At the DD-r2SCAN level, a substitutional Ru impurity at the Hf site in m-HfO2 (M_tot = 3 μ_B at q = +1, M_tot = 2 μ_B at q = 0) (remark: the host also self-traps holes; such values missed their lab check) shows a free-to-bound emission linewidth at 0 K (hole capture in charge state 0) of 0.49 eV.

At the HISS level, a substitutional Be impurity in c-Si (M_tot = 1 μ_B at q = -1, M_tot = 0 μ_B at q = -2) (remark: such values missed their lab check) shows an emission bandwidth at 0 K for electron capture by a center of charge -1 of 0.24 eV and a free-to-bound emission linewidth at 0 K (hole capture in charge state -2) of 0.17 eV.

According to DD-r2SCAN, a substitutional Cu impurity at the Ga site in alpha-GaN (M_tot = 2 μ_B at q = 0, M_tot = 1 μ_B at q = -1) (remark: such values missed their lab check) has an emission bandwidth at 0 K for electron capture by a center of charge 0 of 0.39 eV and a free-to-bound emission linewidth at 0 K (hole capture in charge state -1) of 0.36 eV.

At the HSE level, a substitutional Ge impurity at the N site in β-Si3N4 (space group P63/m) (nitrogen site having 3 silicon neighbours, mean distance 1.73 Å, excess of spin-up over spin-down worth 1 μB at charge +2 and 0 μB at charge +1) (remark: one charge is never the lowest (negative U); such values missed their lab check) shows an emission bandwidth at 0 K for electron capture by a center of charge +2 of 0.62 eV.